| Compound | Symmetry | Theory | Calculated smallest direct gap [eV] | Median energy of the optical transitions [eV] |
|---|---|---|---|---|
| Zn2Hg2SSe3 | P-421m | HSE06 | 0.967 | 5.591 |